| Compound | Symmetry | Case | expt. | Functional | Remark | Result |
|---|---|---|---|---|---|---|
| francium radium chromium fluoride FrRaCrF5 | I4/mmm | - | - | r2SCAN+U+rVV10 | - | energy of formation -3.25 eV per atom |
| potassium magnesium iodide K2MgI4 | Cmmm | - | - | r2SCAN+rVV10 | - | calculated band gap 3.80 eV |
| Sr2Lu2O5 | Cmcm | - | - | HSE | - | net moment 0.00 μB per atom |
| yttrium bromide YBr | R-3m | - | - | r2SCAN+D4 | - | largest atomic moment 0.30 μB; magnetisation 0.16 T; size of the spin polarisation at Fermi level 78 %; lead of parallel spins over the best other order 1 meV per magnetic atom |
| barium hafnium tin oxide Ba3Hf2SnO9 | Immm | - | - | r²SCAN | - | net moment 0.00 μB per atom |
| strontium copper antimonide SrCuSb | P63/mmc | compare: mixture | - | RPBE | - | volume in RPBE 27.62 Å³ per atom; formation energy in RPBE -0.702 eV per atom |
| CaMgPb intermetallic | Pnma | - | - | r²SCAN | - | energy of formation -0.58 eV per atom |
| spinel FeCr2S4 | Fd-3m | - | density 3.81 g/cm³ (daubreelite, spinel) | GGA-PBE | - | density 3.95 g/cm³; energy above competing phases 39 meV/atom; cohesive energy 4.26 eV/atom; states at Fermi level 0.52 per eV per atom |
| sodium mercury tin sulfide Na2HgSnS4 | P-1 | - | - | r²SCAN | - | net moment 0.00 μB per atom |
| BiBO3 | R3m | - | - | r²SCAN | - | net moment 0.00 μB per atom |
| NaAl(CO3)2 | R-3 | - | - | r²SCAN | - | volume 9.7 Å³ per atom |
| cesium rubidium hafnium fluoride CsRb2HfF7 | P4/mbm | compare: mixture | - | LDA against the same mixture | - | energy in LDA above the mixture of its competing phases 25 meV per atom |
| lithium chromium molybdenum oxide Li4Cr3Mo5O16 | Cm | - | - | r2SCAN+U | - | density 5.11 g/cm³; energy above competing phases 54 meV/atom |
| CeIrAl | Pnma | - | - | r²SCAN | - | largest atomic moment 0.56 μB; magnetisation 0.00 T; size of the spin polarisation at Fermi level 0.0 %; lead of parallel spins over the best other order -5 meV per magnetic atom |
| La2UO6 | C2/m | - | - | r²SCAN | - | density 7.92 g/cm³; cohesive energy 7.05 eV/atom |
| NdCuSe2 | P21/c | - | - | HSE | 4f levels left out | calculated band gap 1.62 eV |